We ran one-shot HSE06 on r²SCAN+rVV10 orbitals and geometries on an isolated slab with 6 metal-atom layers built from bulk P42/nmc HfO2 in the (110) orientation (orientation given for a 3.6 × 3.6 × 5.2 Å bulk cell, each surface carrying 2 adsorbed H2O per 26 Å²) (remark: not checked against measurements; it may have no barrier to the lower form; sensitive to the arrangement of H; only metastable; the k-mesh can miss a band edge) and found that its electron affinity from the bulk CBM, averaged over both surfaces is 0.32 eV.